DFT results

1. Ta2Si (space group P6222), substrate: diamond(111): r2SCAN strain at the best simple match to diamond(111) 0.3 %, strain at the best match to diamond(111) that keeps its symmetry 0.3 %, strain at the best simple match to diamond(111) that keeps its symmetry 0.3 %, smallest cell that fits diamond(111) within 2% 22 Å²